DFT results

compound; symmetry; functional; calculated band gap [eV]; experimental value
rock-salt InN; Fm-3m; revTPSS; 0.00; InN (P63mc): band gap 0.7 eV (approximate)